## Zr3AuZn3 (space group Imm2)
r²SCAN results
avg. Bader vol. (Zr): 16.9 Å³
avg. Bader vol. (Au): 24.0 Å³
avg. Bader vol. (Zn): 18.4 Å³